Ti2V2Mn2FeCo [P4mm, No. 99] | SevenNet-0 (machine-learned potential) | Hill-averaged shear modulus GH 30.20 GPa | polycrystalline Young's modulus (Hill) 86.47 GPa | second-order elastic constant C11 244.4 GPa | second-order elastic constant C12 201.5 GPa | second-order elastic constant C13 173.2 GPa | second-order elastic constant C33 314.7 GPa
Sr2RuSnO6 [Fm-3m, No. 225] | MACE-MPA-0 (machine-learned potential) | Hill-averaged shear modulus GH 69.91 GPa | polycrystalline Young's modulus (Hill) 180.7 GPa | second-order elastic constant C11 257.0 GPa | second-order elastic constant C12 88.78 GPa | second-order elastic constant C44 61.77 GPa | isotropic Poisson ratio (VRH) 0.292
ordered In0.25Sc0.5Al0.25N [P-4m2, No. 115] | DFT (PBEsol) | Hill-averaged shear modulus GH 47.93 GPa | polycrystalline Young's modulus (Hill) 130.3 GPa | second-order elastic constant C11 253.2 GPa | second-order elastic constant C12 83.11 GPa | second-order elastic constant C13 137.3 GPa
InAl2Sb2As [P3m1, No. 156] | DFT (PBEsol) | Hill-averaged shear modulus GH 27.77 GPa | polycrystalline Young's modulus (Hill) 71.12 GPa | second-order elastic constant C11 96.50 GPa | second-order elastic constant C12 35.67 GPa | second-order elastic constant C13 29.82 GPa